Calculated properties

Compound; Case; Theory; Remark; Energy change on moving the solute from a substitutional site in bulk Cu to the segregation site [eV]
Se at the Σ5 (310)[001] symmetric tilt grain boundary in fcc Cu; substituting for Cu 2.7 Å from the boundary plane, one solute atom per 0.81 nm²; DFT-r2SCAN; this method missed its lab check; -0.23